Simulation summary

[PBE0] α-quartz SiO2, substitutional nitrogen impurity at the oxygen site neighboring a substitutional sulfur impurity at the oxygen site (remark: the host may rearrange around N_O–S_O(+3); N_O–S_O(+3) may not be converged; the host may rearrange around N_O–S_O(+2)): (+3/+2) charge transition level above the VBM = 0.54 eV
[r2SCAN] Zn2GeSiN4 (110) in I-4, terminated by N over ZnGe, from the bulk band edges: ionization potential (IP) = 6.43 eV